Compound	Symmetry	Method	Result
scandium nickel aluminum germanide (Sc3NiAl3Ge2)	P-62m	r2SCAN	Sc 3d partial density of states at the Fermi level per eV per Sc atom 0.68; Ni 3d partial density of states at the Fermi level per eV per Ni atom 0.56; Al 3p partial density of states at the Fermi level per eV per Al atom 0.23; Ge 4s partial density of states at the Fermi level per eV per Ge atom 0.025; Ge 4p partial density of states at the Fermi level per eV per Ge atom 0.15
La9Sb5O5	P4/n	r²SCAN+rVV10	elastic constant C11 144 GPa; elastic constant C12 49.0 GPa; elastic constant C13 31.4 GPa; elastic constant C33 151 GPa; elastic constant C44 23.5 GPa; elastic constant C66 32.1 GPa